Calculated properties

| formula | symmetry | system | theory | remark | result |
|---|---|---|---|---|---|
| (010)-oriented Cu2AsSe2S surface | Cmc2_1, No. 36 | 3.7 Å film | LDA | doubtful | DOS within ~0.2 eV of E_F 0.502 states/eV per atom |
| LaPtGe3 | P2/m, No. 10 | - | r2SCAN | - | DOS within ~0.4 eV of E_F 0.310 states/eV per atom |
| WB4 | P63/mmc | (10-10) surface, 5.1 Å film | r2SCAN+SOC | - | DOS within ~0.2 eV of E_F 0.278 states/eV per atom |
| CdZnS2 | Pmc21 | (110) surface, 6.8 Å film | N12 | - | computed bandgap energy 2.2 eV |
| Ba3In2Sn3 | Cmcm, No. 63 | point defect Cd_Sn (9-fold site), 16.7% Cd | v2-sregTM | - | DOS within ~0.4 eV of E_F 0.455 states/eV per atom |
| MnGaAl | Amm2, No. 38 | - | HSE06 | - | DOS within ~0.4 eV of E_F 0.354 states/eV per atom; spin polarization around the Fermi energy -20.03 %; highest spin magnetic moment among all atomic sites 3.789 μB |
| PtNi2CuAl4 | Pmmm, No. 47 | point defect Fe_Ni (site 2 of 2), 1 in 8 | HSE12s | - | DOS within ~0.4 eV of E_F 0.239 states/eV per atom; spin polarization around the Fermi energy -2.48 %; M_tot per cell 2.631 μB; highest spin magnetic moment among all atomic sites 2.775 μB |
| M'-YTaO4 | - | point defect Ca_Y, 1 in 4 | N12 | - | M_tot per cell 0.944 μB; highest spin magnetic moment among all atomic sites 0.065 μB |